DFT results

* B2 Ga2 N3 Sb1 in R3m, rhombohedral: r2SCAN (remark: without LO-TO splitting) maximum zone-center phonon frequency (no LO-TO splitting) 1088 1/cm
* Se1 Te1 Zn2 in P3m1, trigonal: Stillinger-Weber (force field) elastic tensor component C44 23.93 GPa, polycrystalline Poisson's ratio ν (Hill average) 0.320, speed of sound (longitudinal, polycrystalline) 4.558 km s⁻¹, polycrystalline shear wave velocity 2.344 km s⁻¹, Debye temperature from elastic constants 265.2 K